## InGaZnO4 in a low-density amorphous state at 4.75 g/cm³, O atom (neighbours Zn at 1.91 Å (which has 4 O), Zn at 1.96 Å (4 O), In at 2.09 Å (5 O)), melt-quench model no. 2, without defects, 1 eV smearing, energy calibration from the experimental ZnO peak position
r²SCAN with half a core hole results
remark: such values missed their lab check; a learned potential made the glass
onset of the O K-edge absorption (where the cross-section reaches 0.25 Mb): 531.12 eV
centroid of the O K-edge absorption (over 528 to 548 eV): 538.59 eV
peak energy of the O K-edge absorption (the only peak): 535.3 eV

## amorphous 3:1:1 indium-gallium-zinc oxide, O atom (neighbours Ga at 1.92 Å (which has 4 O), Zn at 1.99 Å (4 O), In at 2.15 Å (5 O), In at 2.48 Å (6 O); 2.55 Å from the defect) at an O vacancy (charge 0; the missing O was bonded to 2 In, 1 Ga and 1 Zn; nearest metals In at 1.4 Å, Ga at 1.7 Å, Zn at 2.5 Å, In at 2.5 Å and In at 3.7 Å), spectral broadening 1 eV, measured ZnO peak used as the energy calibration standard
LAK with a full core hole on r²SCAN geometries results
remark: such values missed their lab check; a learned potential made the glass
onset of the O K-edge absorption (where the cross-section reaches 0.25 Mb): 532.03 eV
centroid of the O K-edge absorption (over 528 to 548 eV): 538.37 eV
peak energy of the O K-edge absorption (1st of 3 peaks): 533.8 eV
peak energy of the O K-edge absorption (2nd of 3 peaks): 537.5 eV
peak energy of the O K-edge absorption (3rd of 3 peaks): 542.8 eV

## amorphous In-Ga-Zn oxide (In:Ga:Zn = 10:1:1), O atom (neighbours In at 2.16 Å (which has 5 O), In at 2.18 Å (5 O), In at 2.29 Å (6 O), In at 2.32 Å (7 O)), defect-free, quenched sample 2, 1 eV broadening, energy scale calibrated to ZnO's measured peak
r²SCAN with half a core hole results
remark: such values missed their lab check; a learned potential made the glass
onset of the O K-edge absorption (where the cross-section reaches 0.25 Mb): 531.50 eV
centroid of the O K-edge absorption (over 528 to 548 eV): 537.89 eV
peak energy of the O K-edge absorption (1st of 2 peaks): 533.6 eV
peak energy of the O K-edge absorption (2nd of 2 peaks): 537.6 eV

## amorphous 5:1:3 indium-gallium-zinc oxide, O atom (neighbours Zn at 1.88 Å (which has 4 O), Zn at 1.91 Å (4 O), In at 2.07 Å (5 O); 3.73 Å from the defect) at an O vacancy (charge 0; the missing O was bonded to 3 In; nearest metals In at 2.0 Å, Zn at 2.2 Å, In at 2.4 Å, In at 2.5 Å and In at 2.9 Å), spectral broadening 1 eV, measured ZnO peak used as the energy calibration standard
r²SCAN with a full core hole results
remark: such values missed their lab check; a learned potential made the glass; the structure isn't a minimum in HSE06; it may ionize in a larger cell
onset of the O K-edge absorption (where the cross-section reaches 0.25 Mb): 531.47 eV
centroid of the O K-edge absorption (over 528 to 548 eV): 538.56 eV
peak energy of the O K-edge absorption (1st of 3 peaks): 536.6 eV
peak energy of the O K-edge absorption (2nd of 3 peaks): 540.0 eV
peak energy of the O K-edge absorption (3rd of 3 peaks): 546.6 eV

## amorphous 5:1:6 indium-gallium-zinc oxide, O atom (neighbours Ga at 2.02 Å (which has 4 O), Zn at 2.03 Å (4 O), In at 2.14 Å (5 O), In at 2.15 Å (5 O); 2.39 Å from the defect) at an O vacancy (charge 0; the missing O was bonded to 1 In, 1 Ga and 2 Zn; nearest metals Ga at 1.7 Å, In at 1.8 Å, Zn at 1.9 Å, Zn at 2.8 Å and Zn at 2.9 Å), spectral broadening 1 eV, measured ZnO peak used as the energy calibration standard
r²SCAN with half a core hole results
remark: such values missed their lab check; a learned potential made the glass
onset of the O K-edge absorption (where the cross-section reaches 0.25 Mb): 531.73 eV
centroid of the O K-edge absorption (over 528 to 548 eV): 538.48 eV
peak energy of the O K-edge absorption (1st of 2 peaks): 533.8 eV
peak energy of the O K-edge absorption (2nd of 2 peaks): 537.9 eV

## amorphous 2:1:2 indium-gallium-zinc oxide, O atom (neighbours In at 2.05 Å (which has 5 O), In at 2.08 Å (5 O), In at 2.15 Å (6 O)), melt-quench model no. 3, without defects, 1 eV smearing, energy calibration from the experimental ZnO peak position
r²SCAN with half a core hole results
remark: such values missed their lab check; a learned potential made the glass
onset of the O K-edge absorption (where the cross-section reaches 0.25 Mb): 530.86 eV
centroid of the O K-edge absorption (over 528 to 548 eV): 538.16 eV
peak energy of the O K-edge absorption (1st of 3 peaks): 533.1 eV
peak energy of the O K-edge absorption (2nd of 3 peaks): 537.3 eV
peak energy of the O K-edge absorption (3rd of 3 peaks): 541.1 eV

## amorphous 2:1:1 indium-gallium-zinc oxide, O atom (neighbours In at 2.15 Å (which has 6 O), In at 2.19 Å (6 O), In at 2.25 Å (6 O), In at 2.27 Å (6 O)), melt-quench model no. 3, without defects, 1 eV smearing, energy calibration from the experimental ZnO peak position
r²SCAN with half a core hole results
remark: such values missed their lab check; a learned potential made the glass
onset of the O K-edge absorption (where the cross-section reaches 0.25 Mb): 531.27 eV
centroid of the O K-edge absorption (over 528 to 548 eV): 538.32 eV
peak energy of the O K-edge absorption (1st of 3 peaks): 533.3 eV
peak energy of the O K-edge absorption (2nd of 3 peaks): 539.2 eV
peak energy of the O K-edge absorption (3rd of 3 peaks): 546.5 eV

## amorphous 1:3:6 indium-gallium-zinc oxide, O atom (neighbours Zn at 1.91 Å (which has 3 O), Zn at 1.96 Å (5 O), In at 2.08 Å (4 O); 2.77 Å from the defect) at an O vacancy (charge 0; the missing O was bonded to 1 In, 1 Ga and 2 Zn; nearest metals Ga at 1.7 Å, Zn at 1.7 Å, Zn at 1.9 Å, In at 2.8 Å and Ga at 3.5 Å), spectral broadening 1 eV, measured ZnO peak used as the energy calibration standard
r²SCAN with a full core hole results
remark: such values missed their lab check; a learned potential made the glass
onset of the O K-edge absorption (where the cross-section reaches 0.25 Mb): 530.97 eV
centroid of the O K-edge absorption (over 528 to 548 eV): 538.43 eV
peak energy of the O K-edge absorption (1st of 3 peaks): 535.0 eV
peak energy of the O K-edge absorption (2nd of 3 peaks): 541.5 eV
peak energy of the O K-edge absorption (3rd of 3 peaks): 545.7 eV

## amorphous indium zinc oxide with an atomic In:Zn ratio of 1:3, O atom (neighbours Zn at 1.96 Å (which has 4 O), Zn at 2.02 Å (4 O), Zn at 2.03 Å (4 O), In at 2.13 Å (5 O)), melt-quench model no. 1, without defects, 1 eV smearing, energy calibration from the experimental ZnO peak position
r²SCAN with half a core hole results
remark: such values missed their lab check; a learned potential made the glass
onset of the O K-edge absorption (where the cross-section reaches 0.25 Mb): 531.41 eV
centroid of the O K-edge absorption (over 528 to 548 eV): 538.86 eV
peak energy of the O K-edge absorption (1st of 3 peaks): 533.9 eV
peak energy of the O K-edge absorption (2nd of 3 peaks): 535.8 eV
peak energy of the O K-edge absorption (3rd of 3 peaks): 545.5 eV

## amorphous 1:3:2 indium-gallium-zinc oxide, O atom (of a hydroxyl; neighbours Ga at 1.86 Å (which has 4 O), In at 2.13 Å (5 O); H at 0.973 Å; 0.97 Å from the defect) at interstitial H (charge +1; as a hydroxyl; nearest metals Ga at 2.3 Å, Zn at 2.7 Å, In at 2.7 Å, Ga at 2.9 Å and In at 2.9 Å), spectral broadening 1 eV, measured ZnO peak used as the energy calibration standard
r²SCAN with a full core hole results
remark: such values missed their lab check; a learned potential made the glass
onset of the O K-edge absorption (where the cross-section reaches 0.25 Mb): 534.23 eV
centroid of the O K-edge absorption (over 528 to 548 eV): 539.37 eV
peak energy of the O K-edge absorption (the only peak): 537.0 eV

## In2O3 in the amorphous state, O atom (neighbours In at 2.02 Å (which has 5 O), In at 2.03 Å (6 O), In at 2.06 Å (5 O)), melt-quench model no. 2, without defects, 1 eV smearing, energy calibration from the experimental ZnO peak position
r²SCAN with half a core hole results
remark: such values missed their lab check; a learned potential made the glass
onset of the O K-edge absorption (where the cross-section reaches 0.25 Mb): 531.33 eV
centroid of the O K-edge absorption (over 528 to 548 eV): 538.77 eV
peak energy of the O K-edge absorption (1st of 3 peaks): 533.1 eV
peak energy of the O K-edge absorption (2nd of 3 peaks): 540.1 eV
peak energy of the O K-edge absorption (3rd of 3 peaks): 545.1 eV

## amorphous indium zinc oxide with an atomic In:Zn ratio of 1:1, O atom (neighbours Zn at 1.95 Å (which has 4 O), Zn at 1.97 Å (5 O), Zn at 2.16 Å (5 O), In at 2.17 Å (6 O)), melt-quench model no. 3, without defects, 1 eV smearing, energy calibration from the experimental ZnO peak position
r²SCAN with a full core hole results
remark: such values missed their lab check; a learned potential made the glass
onset of the O K-edge absorption (where the cross-section reaches 0.25 Mb): 531.40 eV
centroid of the O K-edge absorption (over 528 to 548 eV): 538.53 eV
peak energy of the O K-edge absorption (1st of 3 peaks): 533.8 eV
peak energy of the O K-edge absorption (2nd of 3 peaks): 538.2 eV
peak energy of the O K-edge absorption (3rd of 3 peaks): 541.0 eV